Calculated properties

Within r2SCAN+rVV10, a (11-20)-oriented surface of Y3ZrO6 in R-3 (remark: may be polar) is found to have a surface energy σ of 1.2 J/m².